Simulation summary

rhombohedral Se (space group #148), at 8 GPa by PET-MAD-S 1.6+D3(BJ) (machine-learned potential) -> lowest zone-center optical phonon frequency (negative if imaginary) 94.54 cm^-1
Al$_6$P$_5$As (space group #115), -0.8% uniaxial strain along [001] by PBEsol -> lowest zone-center optical phonon frequency (negative if imaginary) 76.79 cm^-1, average lattice thermal conductivity at room temperature 41.84 W/(m K), phonon thermal conductivity perpendicular to the c-axis at room temperature 48.13 W/(m K), lattice thermal conductivity in the c direction at room temperature 29.26 W/(m K), lattice thermal conductivity (κ$_{xx}$ + κ$_{yy}$ + κ$_{zz}$)/3 at room temperature with one isotope per element 41.84 W/(m K)
BaAgAuF6 (space group C2), [001], [010] shear strain component = +4.5% by HSE06 -> lowest zone-center optical phonon frequency (negative if imaginary) 34.89 cm^-1
ordered AgGaS$_{1.5}$Te$_{0.5}$ (space group #5), +3% biaxial strain in the (001) plane, other dimensions held by r2SCAN -> lowest zone-center optical phonon frequency (negative if imaginary) 32.08 cm^-1